Crystal & Symmetry & Case & Theory & Result \\
\hline
La3AlO & Cmcm & yttrium substituting for lanthanum (15-fold site), site fraction 1/18 & DFT-r2SCAN & cell parameter a 3.866 Å; lattice parameter b 12.96 Å; unit-cell edge length c 10.19 Å; ⟨d⟩ from the doped site to its 2 NNs 2.333 Å; relative change in mean atomic volume -1.316 % \\
ferroelectric lithium niobate & - & rhodium substituting for niobium, site fraction 1/8 & DFT-r2SCAN & cell parameter a 5.121 Å; unit-cell edge length c 13.81 Å; ⟨d⟩ from the doped site to its 6 NNs 1.967 Å; relative change in mean atomic volume -1.153 % \\
Ba3SSe2 & C2/c & antimony substituting for sulfur, site fraction 1/6 & DFT-HSE06 & cell parameter a 8.106 Å; lattice parameter b 14.03 Å; unit-cell edge length c 8.047 Å; ⟨d⟩ from the doped site to its 6 NNs 3.424 Å; relative change in mean atomic volume 1.835 % \\
BaAuZnIn & R3m & - & DFT-r2SCAN & cell parameter a 4.603 Å; unit-cell edge length c 18.21 Å \\
HfTi2SiO8 & Cmm2 & vanadium substituting for titanium (site 2 of 2), site fraction 1/4 & DFT-r2SCAN & cell parameter a 6.401 Å; lattice parameter b 6.437 Å; unit-cell edge length c 5.916 Å; ⟨d⟩ from the doped site to its 6 NNs 1.944 Å; relative change in mean atomic volume -0.882 % \\
barium zinc pyrophosphate (BaZnP2O7) & P-1 & antimony substituting for zinc, site fraction 1/4 & DFT-HSE06 & cell parameter a 5.430 Å; lattice parameter b 7.604 Å; unit-cell edge length c 7.618 Å; ⟨d⟩ from the doped site to its 5 NNs 2.421 Å; relative change in mean atomic volume 3.351 % \\
Ni5SnGe & P4/mmm & As substituting for Ge, 1 in 4 & DFT-r2SCAN & cell parameter a 3.730 Å; unit-cell edge length c 6.423 Å; ⟨d⟩ from the doped site to its 8 NNs 2.319 Å; relative change in mean atomic volume 0.003 % \\
AgAl & C2/m & - & DFT-r2SCAN & cell parameter a 9.521 Å; lattice parameter b 3.935 Å; unit-cell edge length c 8.190 Å \\